Computed values

Compound & Space group & Theory & Remark & Result & measured \\
\hline
titanium trichloride & P-1 & r²SCAN+U+rVV10 & - & crystallographic density Dx 2.66 g/cc; energy above the convex hull of competing phases -108 meV per atom & TiCl3 (α, R-3): density = 2.71 g/cm³ (X-ray diffraction) \\
CsV3Sn3Sb2 & P3m1 & the learned potential PET-OMATPES, at its own relaxed structure and not DFT's & - & MLIP-relaxed volume 28.42 Å³ per atom; formation energy of the structure optimised solely with a machine-learnt potential -0.217 eV/atom; energy above hull after MLIP-only relaxation 50 meV per atom & - \\
elpasolite Cs2KAlF6 & - & r²SCAN0 & - & calculated bandgap 10.60 eV & - \\
K3Co2O5 & P1 & r²SCAN+U & the magnetic order is undecided & maximum on-site magnetic moment 2.90 μB; saturation magnetization 0.07 T; energy gain of the FM state over the most stable alternative spin configuration -259 meV per magnetic atom & - \\
LiGaSe2 & P3121 & rev-vdW-DF2 & - & ΔHf -0.83 eV/atom & - \\
praseodymium oxyiodide & P4/nmm & r²SCAN+D4 & 4f moments left out & areal magnetization of an isolated monolayer 0 μB per nm² & - \\
Mg3Ni2F12 & Cmmm & r²SCAN+U & - & volume per atom 11.0 Å³ per atom & - \\
K3Ag & Fm-3m & DFT-r2SCAN & - & ΔHf 0.17 eV/atom & - \\